Relaxed structures from a DFT study of these cases:
- Fe on Ga's site with added H near the interface of Al2O3 on GaN(0001)
- Fe on Ga's site near the interface of Al2O3 on GaN(0001)

They can include metastable forms and reference structures, such as a clean host or a free molecule. Learned potentials proposed many of the starting structures, and made any amorphous part.

A periodic cell (Al52FeGa74H5N75O79, charge +1, net moment 3 μB), relaxed in r2SCAN:
286
Lattice="11.4785 0 0 -0.4415 11.47 0 -0.3313 -0.3754 23.6772" pbc="T T T"
N 7.864 5.507 0.037
N 0.797 10.096 0.036
N 8.742 2.468 0.108
N 2.526 4.019 0.07
N 10.954 4.796 0.127
N 6.968 8.56 0.146
N 6.545 0.183 0.218
N 0.336 1.698 0.185
N 4.75 6.273 0.167
N 1.683 7.071 0.249
N 3.908 9.372 0.184
N 10.048 7.841 0.292
N 9.158 10.898 0.283
Ga 5.166 1.495 0.654
Ga 2.159 2.208 0.684
Ga 7.357 3.749 0.666
Ga 4.312 4.476 0.742
Ga 2.55 10.637 0.731
Ga 8.303 0.743 0.842
Ga 10.476 3.019 0.764
Ga 1.226 5.253 0.797
Ga 9.577 6.014 0.802
Ga 6.557 6.758 0.765
Ga 3.482 7.579 0.808
Ga 0.344 8.367 0.828
Ga 5.676 9.839 0.808
Ga 10.969 11.347 0.789
Ga 8.687 9.092 0.879
N 5.198 1.459 2.646
N 2.111 2.222 2.658
N 10.506 2.986 2.72
N 7.403 3.743 2.671
N 4.308 4.501 2.709
N 1.229 5.281 2.746
N 6.532 6.796 2.728
N 3.436 7.569 2.748
N 5.662 9.868 2.745
N 2.551 10.638 2.701
N 10.958 11.387 2.737
N 8.293 0.705 2.772
N 9.617 6.03 2.757
N 0.358 8.346 2.769
N 8.729 9.099 2.806
Ga 6.512 0.198 3.35
Ga 3.443 0.965 3.304
Ga 0.358 1.713 3.343
Ga 5.647 3.231 3.318
Ga 4.765 6.282 3.348
Ga 3.886 9.362 3.337
Ga 8.73 2.498 3.361
Ga 2.55 3.993 3.352
Ga 10.945 4.762 3.383
Ga 7.844 5.511 3.354
Ga 1.674 7.06 3.392
Ga 10.065 7.816 3.388
Ga 6.96 8.576 3.392
Ga 0.805 10.128 3.382
Ga 9.179 10.894 3.383
N 6.522 0.193 5.305
N 3.442 0.98 5.261
N 0.352 1.703 5.311
N 8.745 2.48 5.324
N 5.652 3.246 5.284
N 2.536 4.003 5.319
N 10.945 4.758 5.345
N 7.855 5.531 5.311
N 4.757 6.301 5.308
N 6.972 8.59 5.337
N 3.894 9.354 5.286
N 0.811 10.133 5.344
N 9.184 10.885 5.338
N 1.657 7.069 5.358
N 10.077 7.824 5.353
Ga 11.391 -0.074 5.949
Ga 8.289 0.692 5.945
Ga 5.201 1.472 5.927
Ga 7.413 3.751 5.944
Ga 4.316 4.511 5.916
Ga 6.529 6.801 5.943
Ga 3.436 7.581 5.94
Ga 5.65 9.877 5.94
Ga 2.603 10.662 5.865
Ga 2.109 2.215 5.954
Ga 10.512 2.97 5.972
Ga 1.223 5.279 5.987
Ga 9.615 6.033 5.961
Ga 0.352 8.365 5.981
Ga 8.741 9.095 5.965
N 2.778 10.719 7.796
N 11.356 -0.124 7.912
N 8.276 0.682 7.904
N 5.201 1.488 7.877
N 2.089 2.204 7.925
N 10.526 2.937 7.942
N 7.423 3.748 7.898
N 4.305 4.517 7.865
N 9.603 6.013 7.918
N 6.53 6.81 7.892
N 3.416 7.588 7.897
N 8.742 9.078 7.921
N 5.661 9.886 7.892
N 1.206 5.293 7.966
N 0.32 8.365 7.985
H 1.841 10.443 8.096
Ga 6.499 0.214 8.548
Ga 8.735 2.456 8.541
Ga 5.643 3.257 8.501
Ga 2.562 3.994 8.537
Ga 4.758 6.3 8.486
Ga 6.964 8.605 8.517
Ga 3.921 9.348 8.53
Ga 3.468 1.001 8.573
Ga 0.357 1.661 8.633
Ga 10.903 4.744 8.587
Ga 7.831 5.527 8.561
Ga 1.683 7.081 8.61
Ga 10.003 7.761 8.615
Ga 9.107 10.873 8.579
Fe 0.19 9.971 8.902
N 5.615 3.247 10.428
N 4.764 6.318 10.409
N 6.97 8.662 10.45
N 6.465 0.25 10.497
N 3.38 0.909 10.518
N 8.728 2.444 10.478
N 2.589 3.963 10.497
N 7.794 5.524 10.524
N 3.842 9.367 10.461
N 9.188 10.878 10.533
N 0.33 1.608 10.624
N 10.865 4.73 10.56
N 1.684 7.019 10.58
N 10.041 7.725 10.565
N 0.769 9.936 10.645
Ga 1.215 5.195 11.016
Ga 10.46 2.918 11.15
Ga 7.375 3.709 11.05
Ga 4.366 4.553 11.071
Ga 6.494 6.864 11.081
Ga 3.482 7.584 11.096
Ga 8.747 9.096 11.116
Ga 5.62 9.924 11.07
Ga 8.246 0.673 11.188
Ga 5.126 1.518 11.173
Ga 2.113 2.199 11.195
Ga 2.539 10.594 11.193
Ga 9.508 5.99 11.298
Ga 0.301 8.155 11.334
Ga -0.133 -0.181 11.365
H 8.29 0.595 12.718
O 1.099 5.014 12.844
O 6.575 7.395 12.838
O 4.743 1.945 12.945
O 7.305 3.346 12.867
O 4.778 4.782 12.909
O 3.879 7.519 12.89
O 9.072 8.955 12.935
O 5.307 10.017 12.876
O 1.824 2.429 13.022
O 10.39 2.989 13.081
O 9.024 6.122 13.148
O -0.266 10.702 13.107
O 2.533 10.819 13.065
O 0.211 7.819 13.204
Al 5.599 3.305 13.748
Al 8.129 7.666 13.68
Al 0.512 3.569 13.797
Al 5.286 8.408 13.816
Al 8.716 2.901 13.895
Al 4.042 6.074 13.912
Al 0.847 6.349 13.971
Al 4.133 10.926 13.954
Al 10.553 9.178 14.118
Al 1.133 11.119 14.319
Al 2.873 2.374 14.48
O 8.661 1.325 14.747
O -0.283 5.207 14.843
O 2.448 6.18 14.756
Al 9.344 5.734 14.931
O 6.958 8.634 14.856
O 5.55 0.483 15.007
O 4.129 3.583 14.985
O 4.241 9.442 14.975
O 5.08 6.872 15.064
O 9.642 7.63 15.109
O 3.079 0.705 15.171
O 0.432 0.763 15.195
O 6.661 2.978 15.217
O 8.967 4.021 15.184
O 0.699 9.596 15.227
O 9.438 10.252 15.23
O 1.393 3.114 15.334
Al 10.153 0.509 15.384
Al 7.036 1.177 15.595
O 7.528 5.954 15.654
Al 7.952 9.65 15.95
Al 6.497 7.328 16.133
Al 7.452 4.229 16.286
Al 4.519 0.848 16.502
Al 2.445 6.51 16.497
Al 0.645 1.998 16.636
O 7.255 11.105 16.568
Al 4.329 3.961 16.716
Al -0.139 5.11 16.65
Al 4.079 9.179 16.668
O 10.333 1.499 16.825
O 0.745 6.586 16.825
O 2.612 8.225 16.844
Al 0.967 9.042 16.885
O 9.736 5.836 16.958
Al 9.604 7.62 17.039
O 7.957 8.28 17.087
O 6.156 1.458 17.209
O 3.807 2.363 17.269
O 5.909 4.528 17.354
O 3.207 5.21 17.405
O 5.33 8.07 17.353
O 10.749 8.915 17.436
O 0.065 3.599 17.501
O 3.987 10.77 17.467
O 8.499 3.834 17.769
Al 9.533 2.463 18.031
Al 7.139 0.376 18.087
O 1.518 1.401 18.118
O 1.546 9.844 18.461
Al 9.055 5.369 18.7
O 8.492 1.191 18.762
Al 3.292 2.32 18.963
O 9.685 7.225 19.003
Al 5.07 7.687 19.066
Al 10.272 9.327 19.117
Al 1.537 -0.024 19.194
Al 5.885 4.643 19.186
O 5.907 10.803 19.261
O -0.629 11.039 19.302
Al 0.314 3.485 19.378
O 2.141 3.681 19.366
O 10.706 4.973 19.438
Al 2.922 5.329 19.372
O 4.641 6.018 19.406
O 1.659 6.648 19.435
O 3.744 8.821 19.43
O 8.682 10.135 19.361
Al 4.095 10.66 19.37
O 10.56 2.218 19.486
O 3.393 0.606 19.601
Al 1.938 8.452 19.648
Al 9.866 0.517 19.684
O 4.807 3.274 19.66
O 7.526 5.214 19.7
Al -0.207 6.677 19.822
O 6.499 8.101 19.937
Al 7.115 9.693 19.868
O 0.106 8.51 20.079
O 1.58 -0.281 21.133
O 6.731 2.091 21.34
O 0.529 3.632 21.308
O 3.038 5.155 21.299
O 3.978 10.628 21.328
O 9.328 0.642 21.415
O 3.405 2.294 21.549
Al 5.238 2.947 21.544
O 5.8 4.779 21.529
O 2.035 8.647 21.47
O 8.96 3.866 21.577
Al 7.598 5.139 21.643
O 10.781 6.324 21.56
O 7.241 9.765 21.638
Al 3.163 0.465 21.669
O 8.022 6.926 21.723
O 4.83 7.647 21.741
O 10.026 9.271 21.744
Al 0.474 9.596 21.763
Al 8.346 2.143 21.896
Al 2.233 3.654 21.852
Al 10.605 4.525 21.921
Al 6.632 8.074 21.884
Al 4.476 5.903 21.982
Al 3.662 9.007 22.004
Al 9.627 7.534 22.142
Al 8.764 10.487 22.14
H -0.023 1.301 22.841
H 6.253 -0.221 22.874
H 1.347 6.722 22.906
N 3.094 0.522 23.646
N 5.263 2.877 23.643

A periodic cell (Al52FeGa74H5N75O79, charge -2, net moment 2 μB), relaxed in r2SCAN:
286
Lattice="11.4785 0 0 -0.4415 11.47 0 -0.3313 -0.3754 23.6772" pbc="T T T"
N 7.868 5.504 0.016
N 0.798 10.095 0.014
N 8.746 2.465 0.092
N 2.531 4.014 0.063
N 10.959 4.793 0.108
N 4.757 6.27 0.149
N 6.969 8.559 0.13
N 6.55 0.182 0.206
N 0.34 1.697 0.167
N 1.69 7.068 0.229
N 3.914 9.373 0.173
N 10.051 7.84 0.273
N 9.161 10.896 0.267
Ga 5.17 1.493 0.657
Ga 2.161 2.202 0.688
Ga 7.363 3.746 0.668
Ga 4.318 4.475 0.742
Ga 2.55 10.635 0.731
Ga 8.308 0.741 0.843
Ga 10.481 3.016 0.763
Ga 1.229 5.25 0.793
Ga 9.582 6.011 0.795
Ga 6.563 6.756 0.764
Ga 3.488 7.577 0.801
Ga 0.35 8.365 0.821
Ga 5.681 9.839 0.811
Ga 10.973 11.348 0.786
Ga 8.69 9.091 0.875
N 5.203 1.456 2.638
N 2.117 2.216 2.648
N 10.508 2.983 2.708
N 7.406 3.74 2.66
N 4.315 4.498 2.697
N 1.232 5.271 2.727
N 9.619 6.023 2.736
N 6.539 6.795 2.716
N 3.448 7.567 2.729
N 0.362 8.341 2.749
N 5.665 9.867 2.739
N 2.552 10.634 2.688
N 10.961 11.386 2.72
N 8.298 0.703 2.764
N 8.729 9.101 2.788
Ga 3.446 0.959 3.312
Ga 5.651 3.227 3.326
Ga 3.886 9.36 3.343
Ga 6.519 0.196 3.363
Ga 0.361 1.707 3.355
Ga 8.736 2.493 3.372
Ga 2.554 3.986 3.355
Ga 10.948 4.759 3.389
Ga 7.851 5.508 3.361
Ga 4.771 6.28 3.352
Ga 1.683 7.051 3.379
Ga 10.063 7.812 3.38
Ga 6.966 8.576 3.399
Ga 0.802 10.125 3.391
Ga 9.189 10.893 3.396
N 6.53 0.188 5.31
N 3.448 0.97 5.258
N 0.36 1.704 5.302
N 8.752 2.474 5.325
N 5.659 3.239 5.283
N 2.548 3.993 5.31
N 10.949 4.76 5.339
N 7.86 5.525 5.309
N 4.768 6.295 5.302
N 1.681 7.042 5.312
N 10.064 7.816 5.314
N 6.973 8.589 5.334
N 3.894 9.351 5.283
N 0.807 10.12 5.328
N 9.196 10.883 5.332
Ga 5.203 1.463 5.94
Ga 4.322 4.506 5.924
Ga 3.437 7.574 5.94
Ga 2.586 10.651 5.879
Ga -0.073 -0.077 6.019
Ga 8.307 0.68 5.973
Ga 2.112 2.207 5.965
Ga 10.523 2.968 5.987
Ga 7.422 3.746 5.954
Ga 1.233 5.272 5.992
Ga 9.622 6.043 5.98
Ga 6.538 6.8 5.951
Ga 0.356 8.325 5.964
Ga 8.754 9.097 5.973
Ga 5.647 9.873 5.955
N 0.312 8.164 7.849
N 2.761 10.73 7.798
N -0.114 -0.049 7.924
N 8.287 0.669 7.923
N 5.207 1.486 7.887
N 2.104 2.203 7.93
N 10.523 2.969 7.947
N 7.423 3.746 7.904
N 4.315 4.516 7.871
N 9.59 6.026 7.929
N 6.533 6.812 7.897
N 3.428 7.579 7.892
N 8.734 9.089 7.914
N 5.642 9.883 7.904
N 1.228 5.248 7.963
H 1.793 10.486 8.114
Ga 6.516 0.209 8.549
Ga 8.747 2.447 8.537
Ga 5.651 3.254 8.504
Ga 2.567 3.978 8.541
Ga 4.761 6.305 8.485
Ga 6.974 8.618 8.512
Ga 3.881 9.353 8.538
Ga 3.464 0.996 8.582
Ga 0.349 1.643 8.62
Ga 10.903 4.763 8.575
Ga 7.841 5.531 8.56
Ga 1.668 7.069 8.572
Ga 10.056 7.809 8.611
Ga 9.224 10.869 8.585
Fe 0.318 9.769 8.894
N 5.619 3.256 10.438
N 4.763 6.328 10.414
N 6.466 0.253 10.504
N 3.392 0.928 10.538
N 8.727 2.454 10.483
N 2.591 3.972 10.512
N 7.79 5.526 10.53
N 6.976 8.666 10.452
N 3.839 9.382 10.48
N 0.334 1.632 10.639
N 10.863 4.738 10.563
N 1.677 7.026 10.573
N 10.031 7.718 10.588
N 9.187 10.897 10.556
N 0.773 10.013 10.775
Ga 1.21 5.214 11
Ga 10.467 2.924 11.13
Ga 7.381 3.716 11.051
Ga 4.363 4.562 11.065
Ga 6.497 6.873 11.065
Ga 3.463 7.594 11.082
Ga 8.767 9.109 11.097
Ga 5.619 9.925 11.05
Ga 8.257 0.673 11.178
Ga 5.132 1.524 11.172
Ga 2.106 2.208 11.199
Ga 2.508 10.613 11.208
Ga 9.511 5.998 11.287
Ga 0.31 8.229 11.282
Ga -0.54 11.28 11.349
H 8.248 0.658 12.716
O 1.091 5.029 12.844
O 6.57 7.385 12.84
O 7.308 3.381 12.887
O 4.759 4.784 12.919
O 3.868 7.513 12.892
O 9.056 8.978 12.945
O 5.335 9.993 12.877
O 4.784 1.946 12.956
O 1.828 2.453 13.054
O 10.387 2.999 13.092
O 2.556 10.868 13.12
O 9.003 6.125 13.161
O 0.195 7.857 13.218
O -0.318 10.767 13.184
Al 5.598 3.321 13.741
Al 8.13 7.675 13.66
Al 0.502 3.585 13.784
Al 5.286 8.379 13.799
Al 8.723 2.902 13.883
Al 4.011 6.07 13.915
Al 0.819 6.376 13.944
Al 4.171 10.889 13.929
Al 10.553 9.216 14.083
Al 1.124 11.161 14.318
Al 2.837 2.419 14.531
O 8.645 1.333 14.764
O -0.311 5.24 14.835
O 2.412 6.203 14.767
Al 9.32 5.737 14.923
O 6.953 8.616 14.864
O 5.518 0.468 15.016
O 4.109 3.615 15.005
O 4.245 9.417 14.972
O 5.067 6.852 15.067
O 9.626 7.625 15.124
O 0.422 0.807 15.203
O 6.63 2.978 15.236
O 8.961 4.013 15.194
O 3.025 0.784 15.26
O 0.722 9.654 15.256
O 9.434 10.243 15.26
Al 10.148 0.502 15.362
O 1.347 3.171 15.367
Al 7.008 1.175 15.588
O 7.512 5.935 15.677
Al 7.944 9.637 15.955
Al 6.486 7.315 16.126
Al 7.449 4.215 16.298
Al 4.479 0.853 16.5
Al 2.409 6.494 16.512
Al 0.618 1.98 16.639
Al -0.172 5.057 16.629
O 7.223 11.088 16.559
Al 4.341 3.971 16.732
Al 4.059 9.161 16.659
O 10.313 1.432 16.848
O 0.743 6.472 16.93
O 2.574 8.219 16.856
Al 0.976 9.127 16.901
O 9.721 5.828 16.971
Al 9.611 7.616 17.023
O 7.957 8.272 17.099
O 6.133 1.446 17.209
O 3.808 2.383 17.299
O 5.317 8.059 17.347
O 5.917 4.524 17.382
O 3.233 5.227 17.417
O 10.773 8.897 17.444
O -0.037 3.547 17.509
O 3.968 10.757 17.455
O 8.495 3.82 17.78
Al 9.557 2.463 18.024
Al 7.134 0.375 18.076
O 1.487 1.406 18.13
O 1.559 9.874 18.479
Al 9.058 5.365 18.696
O 8.482 1.194 18.754
Al 3.31 2.337 18.992
O 9.695 7.234 19.01
Al 5.068 7.684 19.062
Al 10.261 9.299 19.125
Al 1.523 -0.008 19.212
Al 5.893 4.648 19.212
O 5.898 10.8 19.247
O 2.13 3.691 19.334
O 8.671 10.129 19.327
O -0.637 11.019 19.311
Al 0.306 3.468 19.382
O 10.709 4.966 19.439
Al 2.926 5.33 19.368
O 4.646 6.02 19.418
O 3.744 8.819 19.412
Al 4.083 10.66 19.352
O 10.553 2.2 19.505
O 1.679 6.652 19.461
O 3.395 0.612 19.589
Al 1.944 8.455 19.646
Al 9.852 0.502 19.668
O 4.81 3.28 19.674
O 7.537 5.222 19.7
Al -0.191 6.67 19.807
O 6.501 8.098 19.923
Al 7.109 9.692 19.852
O 0.121 8.506 20.071
O 1.58 -0.27 21.127
O 6.738 2.096 21.319
O 0.537 3.629 21.297
O 3.047 5.14 21.289
O 3.977 10.629 21.308
O 9.314 0.63 21.396
O 3.395 2.293 21.524
O 5.81 4.783 21.507
O 10.789 6.323 21.545
O 2.045 8.664 21.46
Al 5.246 2.946 21.559
O 8.967 3.864 21.562
O 7.241 9.764 21.619
Al 3.165 0.465 21.673
Al 7.609 5.14 21.651
O 8.027 6.93 21.707
O 4.83 7.65 21.721
O 10.02 9.269 21.708
Al 0.477 9.6 21.758
Al 8.35 2.14 21.888
Al 2.233 3.651 21.863
Al 10.61 4.525 21.913
Al 6.635 8.074 21.881
Al 4.48 5.903 21.971
Al 3.669 9.013 22.005
Al 9.633 7.532 22.13
Al 8.762 10.484 22.134
H -0.016 1.302 22.823
H 6.258 -0.222 22.862
H 1.353 6.716 22.886
N 3.1 0.519 23.631
N 5.265 2.876 23.621

A periodic cell (Al52FeGa74H5N75O79, charge +2, net moment 4 μB), relaxed in r2SCAN:
286
Lattice="11.4785 0 0 -0.4415 11.47 0 -0.3313 -0.3754 23.6772" pbc="T T T"
N 7.858 5.504 0.04
N 0.792 10.087 0.025
N 8.734 2.462 0.098
N 2.525 4.01 0.091
N 10.945 4.798 0.104
N 6.546 0.172 0.219
N 0.341 1.695 0.205
N 4.751 6.275 0.158
N 1.686 7.076 0.239
N 6.963 8.559 0.152
N 3.91 9.365 0.18
N 10.042 7.839 0.293
N 9.151 10.892 0.277
Ga 5.178 1.49 0.635
Ga 2.165 2.201 0.691
Ga 10.462 3.027 0.732
Ga 7.357 3.745 0.658
Ga 4.329 4.48 0.718
Ga 2.544 10.616 0.709
Ga 8.303 0.738 0.835
Ga 1.21 5.264 0.762
Ga 9.571 6.012 0.791
Ga 6.556 6.757 0.761
Ga 3.484 7.577 0.804
Ga 0.339 8.36 0.819
Ga 5.67 9.831 0.816
Ga 10.962 11.329 0.764
Ga 8.681 9.088 0.876
N 5.217 1.45 2.637
N 2.118 2.213 2.737
N 10.484 2.995 2.694
N 7.398 3.737 2.671
N 4.335 4.509 2.688
N 1.209 5.297 2.715
N 6.534 6.796 2.73
N 2.54 10.603 2.684
N 10.947 11.363 2.717
N 8.296 0.699 2.772
N 9.611 6.023 2.751
N 3.436 7.565 2.755
N 0.349 8.34 2.764
N 8.721 9.094 2.807
N 5.647 9.861 2.763
Ga 3.495 0.888 3.24
Ga 0.283 1.689 3.26
Ga 5.649 3.223 3.316
Ga 2.569 4.07 3.256
Ga 4.774 6.289 3.349
Ga 6.524 0.186 3.358
Ga 8.718 2.494 3.359
Ga 10.936 4.762 3.372
Ga 7.84 5.506 3.351
Ga 1.668 7.066 3.385
Ga 10.055 7.807 3.379
Ga 6.955 8.573 3.397
Ga 3.874 9.352 3.363
Ga 0.795 10.115 3.378
Ga 9.171 10.88 3.382
N 3.463 0.909 5.247
N 6.523 0.186 5.317
N 0.328 1.693 5.268
Ga 2.133 2.225 5.288
N 8.749 2.471 5.326
N 5.643 3.226 5.287
N 2.555 4.046 5.258
N 10.947 4.746 5.338
N 7.849 5.518 5.311
N 4.757 6.298 5.311
N 10.062 7.809 5.343
N 6.962 8.592 5.347
N 3.858 9.366 5.332
N 0.786 10.115 5.336
N 9.19 10.882 5.342
N 1.656 7.055 5.351
Ga 5.204 1.456 5.947
Ga 7.412 3.74 5.947
Ga 4.332 4.508 5.922
Ga 6.533 6.798 5.947
Ga 11.391 -0.084 5.957
Ga 8.294 0.683 5.955
Ga 10.509 2.971 5.981
Ga 1.213 5.274 5.987
Ga 9.609 6.022 5.963
Ga 3.431 7.57 5.953
Ga 0.333 8.334 5.978
Ga 8.739 9.088 5.965
Ga 5.634 9.874 5.956
Ga 2.535 10.631 5.967
H 1.918 2.097 7.211
N -0.045 -0.118 7.928
N 8.309 0.657 7.913
N 5.174 1.446 7.896
N 10.532 2.924 7.949
N 7.416 3.729 7.899
N 4.307 4.507 7.867
N 9.611 6.003 7.918
N 6.539 6.806 7.893
N 3.415 7.576 7.905
N 8.757 9.073 7.919
N 5.617 9.882 7.907
N 2.503 10.652 7.948
N 1.213 5.268 7.961
N 0.325 8.348 7.968
N 2.078 2.194 8.205
Ga 5.637 3.235 8.514
Ga 4.771 6.3 8.496
Ga 6.966 8.605 8.521
Ga 6.521 0.195 8.564
Ga 8.733 2.445 8.552
Ga 2.585 4.038 8.599
Ga 10.905 4.737 8.602
Ga 7.84 5.519 8.566
Ga 1.678 7.063 8.604
Ga 10.039 7.767 8.606
Ga 3.863 9.348 8.562
Fe 0.781 10.094 8.637
Ga 9.182 10.843 8.579
Ga 3.477 0.911 8.665
Ga 0.284 1.642 8.749
N 5.635 3.248 10.433
N 4.784 6.314 10.413
N 6.993 8.659 10.446
N 6.499 0.242 10.506
N 8.747 2.441 10.485
N 2.61 3.975 10.539
N 7.818 5.525 10.523
N 10.072 7.737 10.549
N 3.862 9.364 10.489
N 9.234 10.866 10.516
N 3.417 0.912 10.589
N 10.881 4.728 10.567
N 1.702 7.017 10.569
N 0.841 9.975 10.553
N 0.339 1.614 10.694
Ga 1.225 5.207 11.04
Ga 7.396 3.713 11.062
Ga 4.392 4.554 11.097
Ga 6.515 6.86 11.083
Ga 3.498 7.575 11.108
Ga 8.773 9.093 11.109
Ga 5.647 9.916 11.078
Ga 8.29 0.659 11.186
Ga 5.174 1.519 11.202
Ga 10.462 2.927 11.194
Ga 2.571 10.597 11.25
Ga 2.14 2.208 11.254
Ga 9.532 6.005 11.301
Ga 0.335 8.198 11.287
Ga -0.525 11.261 11.33
H 8.352 0.567 12.715
O 6.593 7.389 12.836
O 7.322 3.361 12.877
O 4.795 4.786 12.923
O 1.101 5.029 12.858
O 3.887 7.502 12.9
O 9.086 8.953 12.927
O 5.337 9.995 12.883
O 4.801 1.946 12.954
O 1.837 2.459 13.071
O 10.388 3.008 13.105
O 9.039 6.123 13.145
O -0.215 10.676 13.073
O 2.565 10.822 13.11
O 0.234 7.84 13.174
Al 8.146 7.668 13.681
Al 5.609 3.314 13.763
Al 0.501 3.598 13.827
Al 5.305 8.379 13.825
Al 8.715 2.907 13.915
Al 4.038 6.061 13.937
Al 0.848 6.374 13.972
Al 4.177 10.89 13.96
Al 10.573 9.179 14.103
Al 1.147 11.139 14.334
Al 2.84 2.407 14.559
O 8.649 1.325 14.749
O -0.283 5.221 14.842
O 2.44 6.192 14.775
Al 9.346 5.734 14.935
O 6.973 8.624 14.858
O 5.535 0.479 15.019
O 4.121 3.61 14.998
O 4.262 9.419 14.985
O 5.096 6.86 15.067
O 9.663 7.626 15.105
O 3.04 0.738 15.223
O 0.408 0.783 15.163
O 6.664 2.983 15.23
O 8.983 4.017 15.207
O 0.707 9.618 15.235
O 9.443 10.247 15.212
Al 10.137 0.504 15.382
O 1.359 3.145 15.382
Al 7.026 1.176 15.603
O 7.539 5.95 15.651
Al 7.961 9.647 15.952
Al 6.509 7.322 16.141
Al 7.463 4.23 16.303
Al 4.505 0.844 16.512
Al 2.429 6.502 16.522
Al 0.62 1.979 16.648
O 7.26 11.103 16.568
Al 4.343 3.973 16.732
Al -0.152 5.076 16.651
Al 4.078 9.165 16.677
O 10.326 1.453 16.846
O 0.743 6.527 16.88
O 2.595 8.224 16.854
Al 0.976 9.09 16.898
O 9.734 5.831 16.97
Al 9.623 7.615 17.038
O 7.973 8.275 17.087
O 6.147 1.45 17.214
O 3.808 2.374 17.27
O 5.92 4.539 17.368
O 3.223 5.216 17.426
O 5.332 8.057 17.359
O 10.764 8.914 17.439
O -0.007 3.567 17.525
O 3.978 10.761 17.468
O 8.5 3.829 17.787
Al 9.555 2.468 18.038
Al 7.144 0.379 18.091
O 1.517 1.399 18.119
O 1.556 9.859 18.476
Al 9.055 5.367 18.709
O 8.492 1.198 18.769
Al 3.278 2.321 18.954
O 9.698 7.229 19.009
Al 5.072 7.682 19.073
Al 10.267 9.316 19.12
Al 1.53 -0.019 19.208
Al 5.885 4.645 19.197
O 5.904 10.802 19.258
O -0.631 11.029 19.311
Al 0.305 3.473 19.398
O 2.127 3.679 19.363
Al 2.921 5.323 19.38
O 4.64 6.018 19.436
O 3.749 8.821 19.437
O 8.679 10.131 19.364
Al 4.092 10.663 19.366
O 10.563 2.201 19.51
O 10.696 4.962 19.481
O 1.666 6.647 19.455
O 3.391 0.612 19.609
Al 1.944 8.451 19.65
Al 9.861 0.508 19.684
O 4.793 3.279 19.662
O 7.525 5.221 19.707
Al -0.197 6.677 19.826
O 6.503 8.096 19.939
Al 7.109 9.692 19.866
O 0.113 8.515 20.083
O 1.576 -0.275 21.143
O 6.72 2.077 21.334
O 0.531 3.618 21.324
O 3.033 5.143 21.311
O 3.977 10.633 21.334
O 9.322 0.636 21.417
Al 5.233 2.941 21.53
O 5.801 4.769 21.531
O 2.038 8.651 21.473
O 3.403 2.291 21.567
O 8.949 3.861 21.576
Al 7.595 5.137 21.639
O 10.789 6.334 21.567
O 7.231 9.765 21.639
Al 3.162 0.465 21.664
O 8.019 6.923 21.732
O 4.833 7.648 21.742
O 10.021 9.268 21.742
Al 0.47 9.591 21.748
Al 8.337 2.134 21.879
Al 2.231 3.645 21.861
Al 10.596 4.53 21.887
Al 6.631 8.073 21.882
Al 4.477 5.903 21.965
Al 3.667 9.007 21.996
Al 9.625 7.534 22.14
Al 8.756 10.481 22.131
H 6.258 -0.245 22.875
H 0.006 1.304 22.859
H 1.356 6.742 22.895
N 5.267 2.87 23.639
N 3.092 0.517 23.664
